DFT results

Task: estimate the r2SCAN+rVV10 result for a metal-ferroelectric-metal stack of (001)-oriented P4mm KNbO3 and Fe(001) electrodes at zero bias (17 cation planes with NbO2 terminal layers, bcc Fe electrodes taking the film's in-plane lattice constant, abrupt single-domain, planes numbered in the polarization direction) (remark: not checked against measurements).
Answer: g(E_F) for cation layer 13 0.071 per eV per cation, g(E_F) for cation layer 14 0.0019 per eV per cation, g(E_F) for cation layer 15 0.15 per eV per cation, g(E_F) for cation layer 16 0.0049 per eV per cation and g(E_F) for cation layer 17 0.19 per eV per cation